Simulation summary

free-standing Hf₀.₅Zr₀.₅O₂ slab (parent phase: monoclinic P21/c, orientation: (010), cation layers: 6), layer-by-layer Hf/Zr alternation, 2 O-to-NH substitution(s) per surface in a 27 Å² cell by HSE06 on r2SCAN+rVV10 geometries (remark: not checked against measurements; sensitive to the arrangement of H; the k-mesh can miss a band edge) → χ (bulk CBM, two-surface average) 1.12 eV
MgSiO₃ (amorphous), one H2 molecule, site of lowest insertion energy in one supercell, nearest atom of the unperturbed glass 2.43 Å from its center, tightest contact H–O 2.19 Å by r2SCAN+rVV10 (remark: not checked against measurements; a learned potential made the glass) → incorporation energy E_inc (free-gas reference, negative means bound) -0.14 eV, ΔZPE of dissolution 0.11 eV
β-trisilicon tetranitride, C_Si, charge state -2, off-center C, free-carrier scattering neglected, defect concentration 1×10²⁰ cm⁻³ by PBEsol (partly with r2SCAN force constants) + T-matrix and Boltzmann transport (remark: the same calculation in r2SCAN missed its lab check on dopants that give free carriers; this method makes the pure crystal's conductivity far too high) → average mass-only phonon-defect scattering rate at 2 THz 0.049 ns⁻¹, average mass-only phonon-defect scattering rate at 3 THz 0.29 ns⁻¹, average mass-only phonon-defect scattering rate at 4 THz 0.67 ns⁻¹, average mass-only phonon-defect scattering rate at 6 THz 4.1 ns⁻¹, average mass-only phonon-defect scattering rate at 8 THz 14 ns⁻¹, average mass-only phonon-defect scattering rate at 12 THz 23 ns⁻¹
amorphous SiO2 with 4.1 OH per nm², reaction O-H* + O-Si(OEt)3* → (O)2Si(OEt)2* + EtOH (later ligand exchange; following O-H* + Si(OEt)4 → O-Si(OEt)3* + EtOH; the grafted Si is bonded to one O of the surface), 1.45 nm² cell by r2SCAN+rVV10 (remark: not checked against measurements; one patch of a glass that a learned potential made) → energy change of reaction, final state = separated products 1.03 eV, overall reaction energy to separated products, best site found 0.77 eV, ΔEr to the adsorbed product state, prior to desorption 0.56 eV, energy required to desorb the gaseous product 0.47 eV
NH_ads → H_ads + N_ads on the (211) surface of iridium by harmonic transition-state theory on rev-vdW-DF2 (remark: this method missed its lab check on barriers) → log10(kf/s⁻¹) at 200 °C 2.2, log10(kf/s⁻¹) at 300 °C 4.1, log10(kf/s⁻¹) at 400 °C 5.4, common logarithm of the rate constant of the back reaction in s⁻¹ per site, at 300 °C and unit coverages 2.1
the gas-phase reaction LaF2 → LaF + F by a collision-limit estimate on ωB97M-V//PBE0-D3(BJ) (remark: not checked against measurements; spin-contaminated) → common logarithm of an upper bound on the high-pressure-limit rate constant in s⁻¹ at 200 °C -55.8, common logarithm of an upper bound on the high-pressure-limit rate constant in s⁻¹ at 300 °C -43.4, common logarithm of an upper bound on the high-pressure-limit rate constant in s⁻¹ at 400 °C -34.7
amorphous Al₂O₃ bearing 7.2 OH per nm², with adsorbed C₂H₂, coverage 0.90 per nm², reacted: C2H3O (with OH from the surface, on Al) by rev-vdW-DF2//r2SCAN+rVV10 (remark: not checked against measurements; one small patch, and a learned potential made the glass; the surface is metastable, as it has a lower form; other products may be lower) → reactive adsorption energy relative to the gas-phase molecule (negative = exothermic) -0.72 eV
amorphous phase of InGaZnO₄ (3 K/ps quench), H on metal at an O vacancy holding one H (charge -1; with two electrons trapped on metals) by HSE06 on r2SCAN geometries (remark: such values missed their lab check, which had only other elements; a learned potential made the glass; some sites may ionize in a larger cell; some sites include a lasting rearrangement of the glass; most sites are probably less stable than at charge +1) → size of the quadrupole coupling C_Q of ²H (mean over the 4 sites where it's bonded to 2 In) 0.055 MHz, size of the quadrupole coupling C_Q of ²H (mean over the 3 sites where it's bonded to 1 In and 1 Zn) 0.057 MHz
Ta_4 cluster on monolayer MoS₂, most stable 3D or vertical isomer by r2SCAN+rVV10 → shortest Ta-Ta internuclear distance in the cluster 2.64 angstrom, nearest-neighbour distance to surface S 2.32 angstrom, cluster net charge from Bader analysis 2.72 e, net Hirshfeld spin moment of the cluster 1.4 Bohr magnetons, cluster/support interaction energy with the isolated cluster kept at its adsorbed geometry (positive for attraction) 6.64 eV
amorphous In-Ga-Zn oxide (In:Ga:Zn = 1:3:6), In atom (neighbours O at 2.06, 2.11, 2.27, 2.30 and 2.54 Å; H at 2.04 Å; nearest metal Ga at 3.21 Å; 1.82 Å from the defect) at an O vacancy holding one H (charge +1; as H on metal; the missing O was bonded to 2 In, 1 Ga and 1 Zn; nearest metals In at 1.8 Å, Zn at 2.2 Å, Ga at 2.2 Å, In at 2.5 Å and Zn at 3.4 Å) by r2SCAN meta-GGA (remark: such values missed their lab check, which had only other elements; a learned potential made the glass; includes a lasting rearrangement of the glass) → C_Q (e²qQ/h) of ¹¹⁵In -295 MHz, asymmetry ηQ of the quadrupole coupling tensor 0.47
clean GaN(0001̄)-(2×2) surface with Ga adatoms, neutral In atom on Ga's site, 1.05 nm² slab cell by r2SCAN+rVV10 (remark: this method missed its lab check) → segregation energy from the sixth atomic layer to an adatom's place (negative if favourable) -1.07 eV, total-energy difference E_2nd layer − E_6th layer -1.12 eV, energy change on moving the atom from the sixth to the fourth layer -0.05 eV
reaction of Ga(C₂H₅)₃ with Si₂H₆ to form Ga(C₂H₅)₂(SiH₃) and SiH₃CH₂CH₃ in the gas phase by PBE0-D3(BJ)//ωB97X-D3(BJ) (remark: not checked against measurements) → activation enthalpy at 298 K relative to the separated reactants on the singlet surface 109.6 kJ mol⁻¹
O interstitial in amorphous Ga-Zn-O (Ga:Zn = 1:2), where, in charge state 0, a peroxide bond joins an O lying 1.89 Å from Ga and 2.03 Å from Zn to an O lying 2.05, 2.23 and 2.24 Å from three Zn atoms, EF at the conduction band bottom, referenced to half the energy of O₂ by HISS (remark: a learned potential made the glass; not checked against measurements, and a related check on crystals missed; a single hole may be bound too weakly; one site in one model) → ΔEf (charge -1) -1.01 eV
CHOH/Al₃Sc(111) with mixed Al/Sc termination by rev-vdW-DF2 (remark: this method missed its lab check) → formation energy relative to CH₄(g), H₂O(g) and H₂(g) 1.16 eV
the aqueous equilibrium [WO3(OH)]⁻ + C2H2O4 ⇌ [WO2(C2O4)(OH)(H2O)]⁻, ligand, in any protonation state: oxalate by ωB97M-V/SMD//B3LYP-D4 with 12 explicit outer waters (remark: not checked against measurements, and ωB97M-V/SMD's mean absolute error on binding constants is 1.8 log units; a structure keeps a stray imaginary mode) → logarithm of the equilibrium constant (log_10 K) at 25 °C 11.6, standard-state reaction Gibbs free energy (25 °C) -66.1 kJ mol⁻¹
a 3-atom Ir cluster on bare TiN(100), lowest flat-lying form by r2SCAN+rVV10 → shortest Ir-Ir internuclear distance in the cluster 2.52 angstrom, nearest-neighbour distance to surface N 1.94 angstrom, cluster net charge from Bader analysis -1.29 e, net Hirshfeld spin moment of the cluster 0.7 Bohr magnetons, cluster/support interaction energy with the isolated cluster kept at its adsorbed geometry (positive for attraction) 9.59 eV
C15 CuBe₂, grain-boundary-free, perfectly rough surfaces (p = 0), orientationally averaged by PBEsol + a Boltzmann size-effect model (remark: not checked against measurements; its bulk resistivity comes from a calculation that missed its lab check) → resistivity of a 5 nm wide square wire at 295 K 30.4 μΩ-cm, resistivity of a 10 nm wide square wire at 295 K 17.9 μΩ-cm, resistivity of a 20 nm wide square wire at 295 K 11.4 μΩ-cm, resistivity of a 50 nm wide square wire at 295 K 7.48 μΩ-cm
4H-SiC (P63mc), B on C's site next to Cl on C's site, 4H polytype, charge 0, C1 symmetry by r2SCAN meta-GGA → ⟨d(B–Si)⟩ over 3 Si neighbors of the defect B 1.889 angstrom, total spin magnetic moment 0 Bohr magnetons
F/Mo(110) with 3.6 F atoms nm⁻² adsorbed on the originally clean surface, lateral cell area of 0.84 nm² by r2SCAN+rVV10 → total number of ruptured back bonds in the cell 0.0
reaction Ti(N(CH3)2)2Cl2(g) + 3 SiH2Cl2(g) → TiSi2(s) + 2 CH3NCH2(g) + SiCl2(g) + H2(g) + 6 HCl(g) by r2SCAN+rVV10//rev-vdW-DF2 (remark: this method missed its lab check, putting depositions too far uphill) → ΔE_rxn (electronic) 9.71 eV, reaction free energy at 200 °C with each gas at 1 bar 5.48 eV, reaction free energy at 300 °C with each gas at 1 bar 4.71 eV, reaction free energy at 400 °C with each gas at 1 bar 3.93 eV
aqueous cleavage of the Hf-O bond of Hf(OH)3-OAl(OH)2(H2O) (a cluster model of doped or mixed HfO2) by H2O2 (keeping its O-O bond), pathway with the entering group first bound to the metal, at 1 M etchant with 3 more explicit waters by ωB97M-V/C-PCM//B3LYP-D4 (remark: this method missed its lab check; the metal has fewer neighbors than in many solids, so may react far more easily than its film; the metal may hold too few waters; ωB97M-V's barriers on metals are below measured ones; forms with a further bridge, which can be much lower, were left out) → activation free energy at 25 °C (largest rise from the reactants or any earlier minimum) 66.7 kJ mol⁻¹, log₁₀(k_TST/s⁻¹) per bond (25 °C, [etchant] = 1 M) 1.1
gas-phase reaction TiCp(OiPr)3 → TiCp(OH)(OiPr)2 + propene by transition-state theory on ωB97M-V//PBE0-D3(BJ) (remark: not checked against measurements) → log10 k_uni (s⁻¹) in the high-pressure limit at 200 °C -14.1, log10 k_uni (s⁻¹) in the high-pressure limit at 300 °C -9.3, log10 k_uni (s⁻¹) in the high-pressure limit at 400 °C -5.9
ZnS (zinc(II) sulfide) (F4̄3m), perfect dislocation with an angle of 60° between Burgers vector and line direction, Burgers vector 1/2⟨110⟩, line along ⟨110⟩, glide plane (111), core structure: glide set, with a 5/7 ring and a single period, dipole array with cores 19 Å apart by r2SCAN meta-GGA (remark: not checked against measurements) → minimum bond angle at the S core 88 degrees, θ_max at the S core 134 degrees, min. ΔV_Voronoi/V_bulk, S core -7.1 %, maximum change in atomic Voronoi volume relative to bulk at the S core 10.5 %
w-CoO(0001) with a bridging OH density of 5.7 × 10¹⁴ cm⁻² (Co native oxide model), reaction OH* + EtOH → OEt* + H2O (EtOH = ethanol), lateral cell area: 1.40 nm² by r2SCAN+rVV10 (remark: not checked against measurements) → adsorbed-product state energy with respect to the isolated reactants -1.32 eV, reaction energy between isolated reactants and isolated products 0.38 eV, energy of the separated products relative to the separated reactants, with surface annealing -0.14 eV, energy of desorption of the volatile product 1.70 eV